Crystal; Method; Remark; Result
non-crystalline Al0.76Ba0.14Hf0.1Ox; DFT-r2SCAN; a learned potential made the glass; dielectric constant κ (static) 10.2
non-crystalline BCNH (atomic ratio B:C:N:H = 18:47:14:21, ρ = 2.766 g/cm³); r2SCAN+rVV10; a learned potential made the glass; "elastic modulus 443 GPa; average number of nearest neighbors per atom 3.64; average bond distance 1.519 Å; formation energy 0.138 eV per atom; pressure (p) 23 GPa"